First-principles data

r²SCAN shifted to the HSE06 gap gives rhombohedral LiZr₂P₃O₁₂ a refractive index at 589 nm (E ⊥ c) of 1.68 and a c-axis refractive index at 589 nm of 1.69.
r²SCAN+rVV10 shifted to the HSE06 gap predicts that trigonal SnBiKI₆ (P312) has a refractive index at 589 nm (E ⊥ c) of 2.56 and a c-axis refractive index at 589 nm of 2.50.
r²SCAN+rVV10 shifted to the HSE06 gap predicts that monoclinic SmK₃As₂S₈ (C2/c) has a n(589 nm) at 31° from the a axis of 2.13, an index of refraction at 589 nm for light polarized 57° from the c-axis of 2.22 and a nb(589 nm) of 2.26.
r²SCAN shifted to the HSE06 gap predicts that monoclinic AlAgP₂O₇ (P2₁/c) has a n(589 nm) at 38° from the a axis of 1.69, a nb(589 nm) of 1.70 and an index of refraction at 589 nm for light polarized 16° from the c-axis of 1.70.
r²SCAN+rVV10 shifted to the HSE06 gap predicts that monoclinic Bi₂Sr₆PN (P2₁/c) has a nb(589 nm) of 3.63, a n(589 nm) at 14° from the a axis of 3.64 and an index of refraction at 589 nm for light polarized 21° from the c-axis of 3.72.
r²SCAN+U shifted to the HSE06 gap predicts that monoclinic V₃MgO₄F₄ (Pm) has a n(589 nm) at 32° from the a axis of 1.95, a nb(589 nm) of 2.02 and an index of refraction at 589 nm for light polarized 33° from the c-axis of 2.65.
r²SCAN+rVV10 shifted to the HSE06 gap gives triclinic C₂₂H₂₈CuN₂O₁₀ (P1̄) a 589 nm refractive index along an indicatrix axis inclined at 21° to b of 1.53, a n(589 nm) at 13° from the a axis of 1.70 and an index of refraction at 589 nm for light polarized 28° from the c-axis of 1.80.
r²SCAN shifted to the HSE06 gap predicts that orthorhombic Cu₂BaSe₂ (Fddd) has a na(589 nm) of 3.23, a nb(589 nm) of 3.23 and a c-axis refractive index at 589 nm of 3.85.
r²SCAN+rVV10 shifted to the HSE06 gap predicts that anti-K2NiF4-type K₄OBr₂ has a refractive index at 589 nm (E ⊥ c) of 1.66 and a c-axis refractive index at 589 nm of 1.67.
r²SCAN+U+rVV10 shifted to the HSE06 gap gives monoclinic Mn₃CuBr₈ (C2/m) an index of refraction at 589 nm for light polarized 6° from the c-axis of 2.03, a nb(589 nm) of 2.17 and a n (λ = 589 nm, E nearly ⊥ bc) of 2.22.
r²SCAN shifted to the HSE06 gap predicts that Cu2ZnSiS4 (Pc) has a nb(589 nm) of 2.61, a n(589 nm) nearly ⊥ ab of 2.61 and a n(589 nm) at 4° from the a axis of 2.65.
r²SCAN+rVV10 shifted to the HSE06 gap gives monoclinic C₁₀H₆Cu₂N₄ (C2/c) a na(589 nm) of 1.72, a n(589 nm, E ⊥ ab) of 2.10 and a nb(589 nm) of 2.29.
r²SCAN shifted to the HSE06 gap predicts that InTiTaO6 (P-31c) has a refractive index at 589 nm (E ⊥ c) of 2.28 and a c-axis refractive index at 589 nm of 2.12.
r²SCAN+U shifted to the HSE06 gap gives monoclinic VCsP₂O₇ (P2₁/c) a n(589 nm) at 14° from the a axis of 1.67, a nb(589 nm) of 1.72 and an index of refraction at 589 nm for light polarized 29° from the c-axis of 1.73.
r²SCAN+U shifted to the HSE06 gap predicts that tetragonal TaTi₂O₆ (P4₂nm) has a refractive index at 589 nm (E ⊥ c) of 2.38 and a c-axis refractive index at 589 nm of 3.02.
r²SCAN+rVV10 shifted to the HSE06 gap gives C14H24F4N4Ti (P-1) an index of refraction at 589 nm for light polarized 27° from the c-axis of 1.58, a 589 nm refractive index along an indicatrix axis inclined at 23° to b of 1.79 and a n(589 nm) at 53° from the a axis of 1.82.
r²SCAN+U shifted to the HSE06 gap gives MgNiCoF6 (P-31c) a refractive index at 589 nm (E ⊥ c) of 1.52 and a c-axis refractive index at 589 nm of 1.50.
r²SCAN+rVV10 shifted to the HSE06 gap predicts that trigonal ordered Zr₀.₅Ti₀.₅S₂ (P3̄m1) has a refractive index at 589 nm (E ⊥ c) of 3.84 and a c-axis refractive index at 589 nm of 3.53.
r²SCAN+rVV10 shifted to the HSE06 gap predicts that monoclinic YKI₄ (C2/m) has a n(589 nm) at 26° from the a axis of 1.98, a nb(589 nm) of 2.02 and an index of refraction at 589 nm for light polarized 40° from the c-axis of 2.06.
r²SCAN shifted to the HSE06 gap gives Ca2YNbO6 (Pc) an index of refraction at 589 nm for light polarized 12° from the c-axis of 2.01, a nb(589 nm) of 2.05 and a n(589 nm) at 22° from the a axis of 2.06.
r²SCAN shifted to the HSE06 gap gives tetragonal ordered Sr₀.₅Ca₀.₅GeN₂ (I4̄) a refractive index at 589 nm (E ⊥ c) of 2.33 and a c-axis refractive index at 589 nm of 2.23.
r²SCAN+rVV10 shifted to the HSE06 gap gives orthorhombic MnLuFrSe₃ (Cmcm) a na(589 nm) of 2.47, a nb(589 nm) of 2.28 and a c-axis refractive index at 589 nm of 2.51.
r²SCAN shifted to the HSE06 gap + SOC gives Pb(N3)Cl (P21/m) a n(589 nm) nearly ⊥ ab of 2.13, a nb(589 nm) of 2.14 and a n(589 nm) at 5° from the a axis of 3.04.
r²SCAN+rVV10 shifted to the HSE06 gap predicts that monoclinic C₁₃H₁₃NO₂S (P2₁) has a nb(589 nm) of 1.70, a n (λ = 589 nm, E nearly ⊥ bc) of 1.87 and an index of refraction at 589 nm for light polarized 4° from the c-axis of 2.11.
r²SCAN shifted to the HSE06 gap gives monoclinic U₂SrS₅ (P2₁/c) an index of refraction at 589 nm for light polarized 18° from the c-axis of 2.39, a n(589 nm) at 18° from the a axis of 3.10 and a nb(589 nm) of 2.97.
r²SCAN+U shifted to the HSE06 gap predicts that orthorhombic Fe₂OF₃ (Amm2) has a na(589 nm) of 2.02, a nb(589 nm) of 1.75 and a c-axis refractive index at 589 nm of 1.88.
r²SCAN+rVV10 shifted to the HSE06 gap predicts that orthorhombic Np₂RbBr₇ (Cmmm) has a na(589 nm) of 1.88, a nb(589 nm) of 1.87 and a c-axis refractive index at 589 nm of 1.88.
r²SCAN shifted to the HSE06 gap + SOC predicts that monoclinic NpSr₂RbO₆ (P2₁/c) has a nb(589 nm) of 1.93, a n(589 nm) nearly ⊥ ab of 1.94 and a n(589 nm) at 9° from the a axis of 1.97.
r²SCAN+rVV10 shifted to the HSE06 gap gives orthorhombic PtCs₂ICl₃ (Amm2) a na(589 nm) of 1.70, a nb(589 nm) of 1.85 and a c-axis refractive index at 589 nm of 1.93.
r²SCAN+rVV10 shifted to the HSE06 gap predicts that CeBr8 (C2/c) has a n(589 nm) at 9° from the a axis of 2.08, a n(589 nm) nearly ⊥ ab of 2.61 and a nb(589 nm) of 2.66.
r²SCAN+rVV10 shifted to the HSE06 gap predicts that monoclinic C₁₆H₁₉OP (Pc) has a n(589 nm) at 7° from the a axis of 1.70, a n(589 nm) nearly ⊥ ab of 1.80 and a nb(589 nm) of 1.82.
r²SCAN+rVV10 shifted to the HSE06 gap predicts that triclinic ordered K₂Ge₀.₅Si₀.₅Se₃ (P1) has a n(589 nm) at 15° from the a axis of 2.10, a 589 nm refractive index along an indicatrix axis inclined at 32° to b of 2.23 and an index of refraction at 589 nm for light polarized 31° from the c-axis of 2.23.